Calculated properties

r2SCAN+rVV10 run on bare monoclinic WO3(001), reaction NH3 → NH2* + H* (dissociative adsorption), 1.08 nm² cell (remark: the saddle may be that of another motion) finished: H-O distance at the transition state (a bond that the reaction forms) = 0.96 Å, N-W distance at the transition state (a bond that the reaction forms) = 1.99 Å, H-N distance at the transition state (a bond that the reaction breaks) = 3.40 Å, lower bound on the transition state's imaginary frequency = 152 cm-1
binary-encounter-Bethe (BEB) theory on G0W0 levels//ωB97X-D3(BJ) run on gaseous thd, name: the neutral radical of the 2,2,6,6-tetramethyl-3,5-heptanedionato ligand (remark: not checked against measurements) finished: total electron-impact ionization cross section at 70 eV = 31.7 Å², total electron-impact ionization cross section at 100 eV = 31.2 Å², total electron-impact ionization cross section at 200 eV = 25.1 Å², total electron-impact ionization cross section at 500 eV = 14.9 Å², total electron-impact ionization cross section at 1000 eV = 9.03 Å²
r2SCAN+rVV10 run on polar orthorhombic (Pca21) HfO2 with Sr on 6.25% of the cation sites and compensating vacancies on 3.12% of the O sites, (111) film at -2% biaxial strain, one quasi-random Hf30Sr2O62 cell, uniform polarization reversal with oxygen crossing the cation planes, through Pbcm finished: volume per cation site (at the transition state) = 32.56 Å³, computed band gap (at the transition state) = 3.98 eV
DFT-HSE06 run on m-hafnium oxide, In–vacancy defect pair (In_{Hf}–Vac_{O}), most favourable atomic arrangement for each defect charge (remark: the supercell may bias an open shell's anisotropy; not checked against measurements) finished: transition level above the valence band top at a hydrostatic volume change of -1.5% (+2/+1) = 0.229 eV, transition level above the valence band top at a hydrostatic volume change of +1.5% (+2/+1) = 0.268 eV, transition level above the valence band top at -2% biaxial strain in the (001) plane (+2/+1) = 0.246 eV, transition level above the valence band top at +2% biaxial strain in the (001) plane (+2/+1) = 0.310 eV, transition level above the valence band top at -1% strain under uniaxial stress along [100] (+2/+1) = 0.239 eV, transition level above the valence band top at +1% strain under uniaxial stress along [100] (+2/+1) = 0.254 eV
optB88-vdW on rev-vdW-DF2 geometries run on clean Pt(111) single-crystal surface, ordered monolayer of the carboxylic acid C3H6O2 (R-COOH → RCOO* + ½ H2, R = ethyl), molecules packed at 5 per nm², 1 to a cell (remark: not checked against measurements; noisy by about 0.05 eV) finished: work function of the uncoated surface = 6.01 eV
DFT-HSE06 run on regular Si–O bond near the interface of a HfO2/SiO2/Si0.75Ge0.25(001) stack (Si0.75Ge0.25 strained to Si), 0.5 Å into the amorphous SiO2 from interface 1, the upper (001) face of Si0.75Ge0.25 against SiO2, total charge 0, reaction: Si-O + H2O → Si-OH + H-O (remark: one path at one site in one model; the molecule starts bonded to another atom; may include a change elsewhere in the stack; not checked against measurements) finished: energy of the initial state relative to the neutral site alone and H2O in the gas = -1.46 eV
RPBE run on hcp cobalt (P6_3/mmc), Re-vacancy complex (Re_{Co}–Vac_{Co}), at the energy minimum of the migration path (remark: a rival form or path lies close; this method missed its lab check) finished: relaxation volume = -0.4 Å³
ωB97M-V/C-PCM//B3LYP-D4 run on aqueous YF2(H2O)-OY(OH)2(H2O) + HF2⁻ reaction (Y–O cleavage, Y2O3 cluster model), 3 additional explicit H₂O, etchant at 1 mol L⁻¹, path starting with binding of the new group at the metal center (remark: this method missed its lab check; another path, with a much lower barrier, may be taken instead; the metal has fewer neighbors than in many solids, so may react far more easily than its film; the metal may hold too few waters; ωB97M-V's barriers on metals are below measured ones; forms with a further bridge, which can be much lower, were left out) finished: Gibbs energy barrier at 25 °C (largest rise from the reactants or any minimum reached first) = 31.5 kJ/mol, log10 of the Eyring rate per bond in s⁻¹ (25 °C, 1 mol/L of etchant) = 7.3
r2SCAN+rVV10 run on a-SrTiO3, reaction Sr-O + HF → Sr-F + H-O of one molecule with one Sr-O bond, one representative 2.66 Å Sr–O bond, attacked Sr bonded to 6 O, leaving O bonded to 1 Ti and 3 Sr at 96°, 98° and 107° to the bond, product state (remark: a learned potential made the glass; other bonds change too; the molecule falls apart with no barrier) finished: Bader charge of the attacked Sr = 1.63 e, Bader charge of the leaving O = -1.31 e, Bader charge of the molecule's F = -0.86 e, Bader charge of the transferred H = 0.63 e
r2SCAN+rVV10 + harmonic transition-state theory on rescaled r2SCAN geometries and vibrations run on W2C (P-31m), N migration by the interstitial mechanism, at rest N takes a site of C and pushes that atom out, in the fastest direction, within the (001) plane, under 1 bar of N2, as if the solution stayed dilute and no compound formed (remark: not checked against measurements; the lowest interstitial has a host atom off its site, which may take a high barrier to reach; in the undisturbed crystal it would dissolve less, bind to vacancies more strongly and perhaps move faster; one saddle of the network is mostly a move of host atoms, with an assumed prefactor; reaching this path from the most stable site may cost more) finished: log10 of the permeability in atoms/(m s) (100 °C) = -7.3, log10 of the permeability in atoms/(m s) (400 °C) = 3.6, log10 of the permeability in atoms/(m s) (800 °C) = 8.7
rev-vdW-DF2 run on RuCl4 on Zn/Ru(0001) at an Zn precoverage of 15.7 atoms/nm², simulation cell of 1.02 nm² in the surface plane (remark: this method missed its lab check on clean surfaces; it may split as it lands) finished: change in adsorption energy from the clean surface (positive if weaker) = 2.37 eV
RPBE on rescaled r2SCAN geometries run on an extra C atom in amorphous Ti35Si22N43, in one cell, at the highest saddle of the easiest endless path, with nearby atoms Si 1.77, Ti 1.94, Ti 1.98 Å away, without zero-point energy (remark: not checked against measurements; a most stable site has a host atom moved to another place, and a lower one may have been missed; for H in metallic glasses such barriers are mostly above the measured ones; a learned potential made the glass) finished: activation energy of diffusion = 2.77 eV
r2SCAN+rVV10//rev-vdW-DF2 run on reaction AlH2(Cp)* → AlH2* + (Cp)* on Al-terminated D023-ZrAl3(110) (remark: this method puts whole depositions too far uphill) finished: reaction energy (each species adsorbed separately) = 0.46 eV
DFT-r2SCAN run on a-In–Ga–Zn–O with cation ratio In:Ga:Zn = 4:2:3, Zn atom (bonded to 4 O; 3.39 Å from the defect) at an O vacancy with one H 2.7 Å away (charge -1; as H on metal; the missing O was bonded to 1 In, 1 Ga and 1 Zn; the metals nearest to the vacant site are Zn at 1.8 Å, In at 1.8 Å, In at 2.8 Å, In at 2.9 Å and Ga at 3.1 Å) (remark: such values missed their lab check; a learned potential made the glass; metals trap two of the electrons, and in HSE06 such forms are almost never as stable as charge +1) finished: quadrupole coupling C_Q of ⁶⁷Zn = 18.1 MHz, field-gradient asymmetry η = 0.79
rev-vdW-DF2 run on adsorbed hydrogen atom on a molybdenum (110) surface already bearing 1.7 acetylacetonate groups per square nanometer, 1.75 nm² cell, acac: acetylacetonate (remark: this method missed its lab check on clean surfaces; the search may have missed a lower arrangement of the layer; the clean surface's cell may differ in width) finished: change in adsorption energy from the clean surface (positive if weaker) = -0.07 eV
RPBE run on pentamolybdenum trisilicide (Mo5Si3) (I4/mcm), W5Si3 prototype, [001] tensile loading, all other stresses zero (remark: past the first instability in r2SCAN) finished: true tensile stress (at 40% tensile strain) = 27.4 GPa, true tensile stress (at 42.5% tensile strain) = 27.1 GPa, true tensile stress (at 45% tensile strain) = 26.5 GPa
LAK on r2SCAN geometries run on amorphous oxide of In and Zn in the atomic ratio 1:1, O atom (neighbours Zn at 2.00 Å (which has 4 O), In at 2.12 Å (6 O), In at 2.13 Å (3 O), In at 2.25 Å (6 O); 3.93 Å from the defect) at an O vacancy holding one H (charge 0; as H on metal; the missing O was bonded to 2 In and 1 Zn; nearest metals Zn at 1.9 Å, In at 2.1 Å, In at 2.9 Å, In at 3.2 Å and In at 3.4 Å) (remark: not checked against measurements; a learned potential made the glass; it may ionize in a larger cell; this form is never the stable one in HSE06) finished: isotropic ¹⁷O hyperfine coupling = -47.7 MHz, principal ¹⁷O hyperfine value (smallest in size) = -39.1 MHz, principal ¹⁷O hyperfine value (middle in size) = -39.2 MHz, principal ¹⁷O hyperfine value (largest in size) = -64.7 MHz
RPBE ΔSCF on r2SCAN+rVV10 geometries run on clean C54-TiSi2(001), S atom (bonded to 2 Si and 2 Ti of the surface) of adsorbed atomic S, surface concentration Γ = 0.64 nm⁻² (remark: not checked against measurements; the thin slab distorts; the surface is metastable, as it has a lower form) finished: core-level S 2p3/2 binding-energy shift (relative to S bonded to 2 H in gaseous H2S, after adding the adsorbate-free surface's work function) = -4.07 eV
DFT-HSE06 run on 2H-aluminum nitride, Hf–Zn defect pair (Hf_{Al}–Zn_{Al}), charge +1, spin 1/2, about Cs symmetry, nucleus: Al with 4 N at 1.87 to 1.90 Å, 1.9 Å from the atom with the most spin (remark: the isotropic part lacks core polarization) finished: principal ²⁷Al hyperfine value (smallest in size) = -22.5 MHz, principal ²⁷Al hyperfine value (middle in size) = -25.4 MHz, principal ²⁷Al hyperfine value (largest in size) = -26.1 MHz
transition-state theory on r2SCAN+rVV10 run on a-Zn2SiO4, reaction Si-O + NH3 → Si-NH2 + H-O of one molecule with one Si-O bond, attack on the Si of one SiO4 unit, at a 1.65 Å bond selected for a low-lying product, leaving O shared by 1 Si and 2 Zn at 119° and 123° to that bond (remark: not checked against measurements; a learned potential made the glass; other bonds change too; the search is unsure in glasses with a metal; includes the molecule's move from another atom, where it may react more easily; rough, as the saddle's unstable mode wasn't resolved; no tunnelling or back reaction) finished: log10 of the rate constant in s⁻¹ (once the molecule is beside the bond, 400 °C) = 10.9, log10 of the rate constant in s⁻¹ (once the molecule is beside the bond, 900 °C) = 11.9
r2SCAN+rVV10 run on bare Cu(111), surface Cu atom (bonded to 9 Cu, and to Al of the adsorbate; level with the adsorbate-free surface's top heavy atom; one of 2 alike) beside the adsorbed product of the step AlCl3 → AlCl2* + Cl*, coverage 1.14 per nm² (remark: the product may have lower forms) finished: shortest bond length Cu-Cu = 2.46 Å, longest bond length Cu-Cu = 2.57 Å, bond length Cu-Al (to the adsorbate) = 2.42 Å
binary-encounter-Bethe (BEB) theory on G0W0 levels//ωB97X-D3(BJ) run on gaseous B(CO), name: carbonylboron (remark: this method missed its lab check) finished: peak total electron-impact ionization cross section = 5.00 Å²
PBEsol on HSE06 geometries run on monoclinic ZrO2 (P21/c), Mg on Zr's site next to Ta on Zr's site, charge -2, spin 1/2, about C1 symmetry, nucleus: Zr with 7 O at 2.07 to 2.26 Å, 3.47 Å from the atom with the most spin (remark: hardly checked against measurements for such a metal; the isotropic part lacks core polarization) finished: axial ⁹¹Zr hyperfine coupling b (A∥ = a + 2b) = -1.24 MHz
HSE06 + one-dimensional multiphonon theory run on zinc-blende Si0.5Ge0.5, P–vacancy defect pair (P_{Ge}–Vac_{Si}), ordered alloy, total magnetic moment 2 μB for q = -1 and 1 μB for q = -2 (remark: the spin is unsure; from an extrapolated curve; such values missed their lab check badly, and real capture can be far faster) finished: direct multiphonon capture cross-section at 300 K (electron capture at charge -1) = 1.5e-16 cm², direct multiphonon capture cross-section at 150 K (electron capture at charge -1) = 5.5e-17 cm², direct multiphonon capture cross-section at 450 K (electron capture at charge -1) = 2.1e-16 cm², direct multiphonon capture coefficient at 300 K (electron capture at charge -1) = 3e-09 cm³/s, activation energy of the capture cross-section near 300 K (electron capture at charge -1) = 0.03 eV
r2SCAN+rVV10//rev-vdW-DF2 run on reaction Si3H8* → SiH3SiH2* + SiH3* on Ru/Si-terminated CsCl-type RuSi(110) precovered with 3.1 PF3 per nm², simulation cell of 0.97 nm² in the surface plane (remark: the same calculation in rev-vdW-DF2 missed its lab check on clean surfaces' barriers; an adsorbate has partly split; the saddle has no imaginary mode on a rigid slab; the barrier may be too low, as DFT didn't follow the whole path) finished: reverse activation barrier from the separately adsorbed products = 2.14 eV
LAK with a full core hole on r2SCAN geometries run on a-In–Ga–Zn–O with cation ratio In:Ga:Zn = 2:1:1, O atom (of those within 4 Å) whose 1s level changes most at an O vacancy (charge 0) (remark: such values missed their lab check; a learned potential made the glass; some sites may ionize in a larger cell; some sites include a lasting rearrangement of the glass) finished: scatter (1σ) of the shift of the centroid of the O K-edge absorption (over 33 sites) = 0.20 eV, shift of the centroid of the O K-edge absorption (relative to the same atom without the defect, mean over the 4 sites where it's bonded to 2 In and 1 Ga) = 0.11 eV, shift of the centroid of the O K-edge absorption (relative to the same atom without the defect, mean over the 6 sites where it's bonded to 2 In, 1 Ga and 1 Zn) = -0.10 eV, shift of the centroid of the O K-edge absorption (relative to the same atom without the defect, mean over the 3 sites where it's bonded to 3 In) = 0.01 eV, shift of the centroid of the O K-edge absorption (relative to the same atom without the defect, mean over the 3 sites where it's bonded to 3 In and 1 Zn) = -0.22 eV
DFT-HSE06 run on interstitial C near the interface of SiO2 on the polar faces of 4H-SiC (model 3), 4.9 Å into the amorphous SiO2 from interface 1, the Si face, (0001), of 4H-SiC against SiO2, bonded to 1 O + 1 Si at charge +2, bonded to 1 O + 2 Si at charge -1 (remark: one site in one model) finished: net spin moment (charge state +1) = 1 μB, length of the C atom's shortest bond, to O (charge state +1) = 1.211 Å, intrinsic atomic orbital (IAO) charge of the C atom (charge state +1) = 0.12 e, largest Hirshfeld spin of one atom, on C (charge state +1) = 0.61 μB
DFT-HSE06 run on hexagonal gallium nitride, Be–P defect pair (Be_{Ga}–P_{N}), most favourable atomic arrangement for each defect charge (remark: not checked against measurements) finished: relaxation volume (charge -1, Fermi level at the valence band top) = 6.9 Å³, relaxation volume (charge -1, Fermi level at the conduction band bottom) = 0.8 Å³, slope of the formation energy with tensile biaxial strain in the (001) plane (charge -1, Fermi level at the valence band top) = -106 meV/%, slope of the formation energy with tensile strain under uniaxial stress along [100] (charge -1, Fermi level at the valence band top, minimum over orientations) = -46 meV/%, slope of the formation energy with tensile strain under uniaxial stress along [100] (charge -1, Fermi level at the valence band top, maximum over orientations) = -15 meV/%
DFT-r2SCAN run on a-In–Ga–Zn–O with cation ratio In:Ga:Zn = 1:3:6, O atom (bonded to 4 Zn at 1.94 to 2.03 Å), non-defective cell, melt-quench realization 6 (remark: such values missed their lab check; a learned potential made the glass) finished: quadrupole coupling C_Q of ¹⁷O = -3.07 MHz, field-gradient asymmetry η = 0.52
r2SCAN+rVV10 run on one P atom on free-standing monolayer h-BN with a four-atom hole (one N and its three neighbours) whose 6 rim atoms are replaced by O (remark: not checked against measurements; roughly relaxed, and needn't be a minimum or a saddle) finished: energy relative to the free atom (held at the neck of the widest channel) = 1.74 eV
ωB97M-V/SMD//B3LYP-D4 run on Ga–P bond oxidation in Ga(OH)2(H2O)-PH2 (GaP cluster model) by aqueous H2O2, 3 more waters included explicitly, 1 mol dm⁻³ etchant, oxidation proceeds stepwise (remark: this method missed its lab check; probably too high, as this functional overestimates saddles with a long O-O bond; the metal has fewer neighbors than in many solids, so may react far more easily than its film; the metal may hold too few waters; ωB97M-V's barriers on metals are below measured ones) finished: Gibbs energy barrier at 25 °C (largest rise from the reactants or any minimum reached first) = 101.6 kJ/mol, log10 of the Eyring rate per bond in s⁻¹ (25 °C, 1 mol/L of etchant) = -5.0
transition-state theory on rev-vdW-DF2 on r2SCAN+rVV10 geometries run on individual H atom on a suspended single-layer h-BN membrane with an isolated nitrogen monovacancy, relaxed defect asymmetric between its two sides, one designated the upper (remark: not checked against measurements; only between two bound sites, not for getting free; leaving the opening costs more; rough, by a factor of ten or more; no tunnelling) finished: log10 of the rate of crossing the barrier through the sheet in s⁻¹ (from where it lands from above, 25 °C) = -19.4, log10 of the rate of crossing the barrier through the sheet in s⁻¹ (from where it lands from above, 400 °C) = -1.2